With r2SCAN+U shifted to the HSE06 gap, we obtain for SrMn(SO4)2 (space group R-3) a direct absorption onset at α = 1 μm⁻¹ of 7.60 eV, a calculated onset–gap separation (E_onset − E_gap) of 1.31 eV, a direct absorption onset at α = 10 μm⁻¹ of 8.06 eV, a direct absorption coefficient at 589 nm of 0.00 per μm and an ideal solar cell efficiency for a 0.5 μm thick absorber with direct absorption only of 0.0 %.
With r2SCAN shifted to the HSE06 gap, we obtain for OsRb₂F₈ (space group Imm2, no. 44) a direct absorption onset at α = 1 μm⁻¹ of 6.05 eV, a calculated onset–gap separation (E_onset − E_gap) of 2.81 eV, a direct absorption onset at α = 10 μm⁻¹ of 6.16 eV, a direct absorption coefficient at 589 nm of 0.00 per μm and an ideal solar cell efficiency for a 0.5 μm thick absorber with direct absorption only of 0.2 %.
Calculations on RbCuAl(PO4)2 (space group P21/c) with r2SCAN shifted to the HSE06 gap yield a direct absorption onset at α = 1 μm⁻¹ of 4.22 eV, a calculated onset–gap separation (E_onset − E_gap) of 0.06 eV, a direct absorption onset at α = 10 μm⁻¹ of 4.25 eV, a direct absorption coefficient at 589 nm of 0.00 per μm and an ideal solar cell efficiency for a 0.5 μm thick absorber with direct absorption only of 0.0 %.
With r2SCAN+U shifted to the HSE06 gap, we obtain for MgFeVP₄O₁₄ (space group P1, no. 1) a direct absorption onset at α = 1 μm⁻¹ of 2.92 eV, a calculated onset–gap separation (E_onset − E_gap) of 0.00 eV, a direct absorption onset at α = 10 μm⁻¹ of 4.57 eV, a direct absorption coefficient at 589 nm of 0.00 per μm and an ideal solar cell efficiency for a 0.5 μm thick absorber with direct absorption only of 1.7 %.